Calculated properties

Q: What does r2SCAN meta-GGA give for strontium incorporated on the rubidium sublattice in ordered Rb0.8K0.2F [I4/m] (1 in 12)?
A: The substitution energy is 0.20 eV.

Q: What does DFT (PBEsol) give for Sn substituting for Hf in HfZr3N2 [Cmmm] (1 in 4)?
A: The substitution energy is 2.73 eV.